DFT results

## Cs₂HgIBr₃ [#71]
HSE06 results
computed smallest valence-to-conduction band gap at the same k-point: 2.504 eV

## Sr₆SnGeNF [#216]
SG4 results
incompressibility: 40 GPa

## LiTcCl₆ [#12]
r²SCAN+rVV10 results
volume: 21.9 Å3/atom

## Ti₂WPd [#123]
PBEsol results
incompressibility: 189 GPa